Calculated properties

[PBEsol+SOC] matlockite-type GdOCl, (100) face, 5.8 Å film: maximum atom-resolved spin moment = 6.744 Bohr magnetons, maximum absolute m_orb over all atomic sites = 0.025 Bohr magnetons
[BEEF-vdW] Zn2VO4 (space group Fd-3m): maximum atom-resolved spin moment = 0.988 Bohr magnetons
[LDA+U] KVS₂O₈ (space group C2/m): maximum atom-resolved spin moment = 1.837 Bohr magnetons
[r2SCAN] cubic antiperovskite Na₃TeH, arsenic substitutional on tellurium, 1 in 8 (remark: doubtful): maximum atom-resolved spin moment = 0.614 Bohr magnetons